{"formula": "C14 HfAl2(10-10)", "sg": "No. 194", "xc": "PBEsol", "surface energy [J/m2]": 1.86}
{"formula": "Fe2PtSi", "sg": "F-43m", "case": "elements: metals", "xc": "r²SCAN", "energy of the cheapest swap of two unlike atoms [eV]": 0.09}
{"formula": "La2Hf3Nb2N7", "sg": "Pm", "xc": "r²SCAN", "net moment [μB/atom]": 0.00}
{"formula": "LiBa4B3N6", "sg": "No. 229", "xc": "r2SCAN+rVV10", "density [g/cm³]": 4.67, "energy above competing phases [meV/atom]": 18, "cohesive energy [eV/atom]": 5.38, "experiment": "density = 4.564 g/cm³ (cubic, X-ray density)"}
{"formula": "Zr2MoAl3", "sg": "No. 63", "xc": "r²SCAN", "density [g/cm³]": 5.56, "energy above competing phases [meV/atom]": 19, "cohesive energy [eV/atom]": 5.11, "states at Fermi level [per eV per atom]": 0.64}
{"formula": "AgGa11O12F12", "sg": "C2", "xc": "r2SCAN+rVV10", "density [g/cm³]": 5.58, "energy above competing phases [meV/atom]": 39, "cohesive energy [eV/atom]": 4.55}
{"formula": "Sr3Cd2As2Se2", "sg": "No. 166", "xc": "r2SCAN+rVV10", "net moment [μB/atom]": 0.00}
{"formula": "Rb2Ga2Se3", "sg": "No. 12", "xc": "r2SCAN+rVV10", "bulk modulus [GPa]": 30}
{"formula": "CaBi2S4", "sg": "R-3m", "xc": "DD-RSH-CAM with spin-orbit coupling", "calculated excess of the least direct gap over the band gap by DD-RSH-CAM [eV]": 0.00}
{"formula": "BaLaPd4GeSi3", "sg": "No. 127", "xc": "r²SCAN", "volume [Å³/atom]": 19.9}
{"formula": "InSnNb2S4", "sg": "No. 156", "xc": "r2SCAN+rVV10", "net moment [μB/atom]": 0.00}
{"formula": "BiFeS3", "sg": "No. 54", "xc": "HSE06", "calculated least direct gap [eV]": 1.69, "calculated band gap with spin-orbit coupling [eV]": 1.57}
{"formula": "MgCoGa", "sg": "P4/nmm", "xc": "r²SCAN", "bulk modulus [GPa]": 76}
{"formula": "MnFeGa2", "sg": "P4/mmm", "xc": "r²SCAN", "net moment [μB/atom]": 0.00}
{"formula": "MgHg4Te5", "sg": "I-4m2", "xc": "r2SCAN+rVV10", "net moment [μB/atom]": 0.00}
{"formula": "ordered Sr0.5Ca0.5Cu2", "sg": "No. 71", "xc": "r²SCAN", "net moment [μB/atom]": 0.00}
{"formula": "cementite-type triiron boride(210)", "xc": "r²SCAN", "surface energy [J/m2]": 2.86}
{"formula": "Y2BiScO6", "sg": "No. 148", "xc": "r²SCAN", "electronic permittivity": 4.68, "lowest optical vibration at Γ [cm⁻¹]": 60, "highest vibration at Γ, with the longitudinal shift [cm⁻¹]": 618}
{"formula": "Li3Zn4SbS8", "sg": "No. 81", "xc": "r²SCAN", "net moment [μB/atom]": 0.00}
{"formula": "NaLaNi4In4", "sg": "No. 10", "xc": "PBEsol", "bulk modulus [GPa]": 69}
{"formula": "Y6GeV5O24", "sg": "No. 2", "xc": "r2SCAN+U", "remark": "the magnetic order is undecided", "largest atomic moment [μB]": 0.16, "magnetisation [T]": 0.02, "lead of parallel spins over the best other order [meV per magnetic atom]": 0.0}
{"formula": "Ba2YCu2Si2(0001)", "sg": "No. 166", "xc": "r2SCAN+rVV10", "surface energy [J/m2]": 0.40}
{"formula": "Al2TeS4", "sg": "P4/mcc", "xc": "r²SCAN", "remark": "the magnetic order is undecided", "largest atomic moment [μB]": 0.26, "magnetisation [T]": 0.05, "size of the spin polarisation at Fermi level [%]": 85}
{"formula": "MoO(PO4)", "sg": "No. 85", "xc": "r2SCAN+U", "density [g/cm³]": 4.18, "energy above competing phases [meV/atom]": -22, "experiment": "density = 4.06 g/cm³ (single crystal, directly measured density)"}
{"formula": "Ge3Se5F2", "sg": "No. 4", "xc": "HSE06+D3", "calculated band gap [eV]": 2.32}
{"formula": "K3V(O2)4 (potassium tetraperoxovanadate(V))", "sg": "No. 121", "xc": "the study of doping limits (r2SCAN, against HSE06's band edges)", "n-type doping limit below the conduction-band bottom [eV]": 1.37}
{"formula": "Cu7Zr16N16Se12", "sg": "No. 160", "xc": "r²SCAN", "net moment [μB/atom]": 0.00}
{"formula": "NaCaLa4Pt6As6", "sg": "P-3m1", "xc": "r²SCAN", "net moment [μB/atom]": 0.00}
{"formula": "CsSiC3", "sg": "No. 164", "xc": "r²SCAN", "shear modulus [GPa]": 38, "Young's modulus [GPa]": 97}
{"formula": "La16TbIr15O48", "sg": "P1", "xc": "r2SCANh", "remark": "4f levels left out", "calculated band gap [eV]": 1.94}
{"formula": "ZrSi (zirconium monosilicide)", "sg": "No. 71", "xc": "r²SCAN", "density [g/cm³]": 5.52, "energy above competing phases [meV/atom]": 47, "cohesive energy [eV/atom]": 6.11, "states at Fermi level [per eV per atom]": 0.28, "experiment": "ZrSi (phase not stated): density = 5.5 g/cm³"}
{"formula": "Li2NbNi9Zn4Sb2", "sg": "I4/mmm", "case": "(001) surface, no spin", "xc": "r²SCAN", "work function [eV]": 3.93}